Calculated properties

Task: estimate the optB88-vdW//rev-vdW-DF2 result for HCOOH* + F* → HCOO* + HF* on Mo(110) (7.1 F/nm² precoverage) (1.12 nm² cell) (remark: the same calculation in rev-vdW-DF2 missed its lab check on clean surfaces' barriers; the layer rearranges into a higher form than its reference, and a lower one may exist; an adsorbed state may be short-lived).
Answer: reverse activation barrier from the separately adsorbed products 0.06 eV